Simulation summary

## YBi3O4Se2 (Amm2), -0.5% biaxial strain in the (001) plane
PET-MAD-S 1.6 (machine-learned potential) results
volume: 18.3 Å³ per atom

## Al6BAs7 (R3m)
LC-ωPBE results
remark: doubtful: the result may have an error that comes from the set-up or the analysis
calculated smallest direct gap: 9.516 eV

## Sr2SCl2 (R-3m), on the lattice of Sr2SBr2
rVV10 results
lowest optical phonon at the zone centre (negative if imaginary): 63.03 cm⁻¹

## MgCd5S6 (Cm), -2.4% biaxial strain in the (010) plane
hybrid DFT (HSE06) results
calculated smallest direct gap: 2.409 eV